Computed values

Crystal & Space group & Method & Im ε_inter at ħω = 0.5 eV & Im ε_inter at ħω = 0.75 eV & Im ε_inter at ħω = 1 eV & Im ε_inter at ħω = 1.25 eV & Im ε_inter at ħω = 1.5 eV & Im ε_inter at ħω = 2 eV \\
\hline
La2MgPt4Zn3 & P-4m2 & r²SCAN & 70 & 65 & 35 & 26 & 20 & 14 \\